PET-MAD-S 1.6 (machine-learned potential) run on Zr5Ir3 (P6_3/mcm), zirconium-site hafnium (Hf_Zr) (8-fold site), substituted fraction x = 1/20 finished: substitution energy = -0.1 eV